compound & space group & theory & result \\
\hline
Ta3NbIr5 & Imm2 & PBEsol+DMFT & largest lasting moment of a d shell in the paramagnet 0.104 μB; largest instantaneous moment of a d shell 1.698 μB; mass enhancement of the quasiparticles 1.018 \\
CuAgMnSiS$_4$ & I$\bar{4}$ & PBEsol+DMFT & largest lasting moment of a d shell in the paramagnet 4.802 μB; largest instantaneous moment of a d shell 4.823 μB \\